Computed values

Crystal	Symmetry	Theory	Heat of formation [eV/atom]
Ca4Nb2O9	P21/c	DFT-HSE06	-3.06
RuGa3	P42/mnm	r²SCAN+rVV10	-0.38
Li4MgSb2	R3m	r²SCAN+rVV10	-0.71
Ga2GeO5	P-1	DFT-r2SCAN	-1.97
Mg16SeS15	I-43m	r²SCANh	-1.66
Cs8Sm7YGe8Se32	P1	HSEsol	-1.34
Be8Sn7GeAs16	I-4	r²SCANh	-0.26
ZrTi12Sn3O32	C2	r²SCANh	-3.09